When vanadium (V, which isn't a vacancy) on Al's site in wurtzite AlN [P63mc] (charge -1, spin 3/2, about C1 symmetry, nucleus: Al with 4 N at 1.85 to 1.91 Å, 3.03 Å from the atom with the most spin, mean of 2 alike) is calculated with DD-PBE0 on HSE06 geometries, the ²⁷Al C_Q is -2.02 MHz and the ∫(ρ↑ − ρ↓) dV over the atom's Voronoi cell is 0.005 electrons.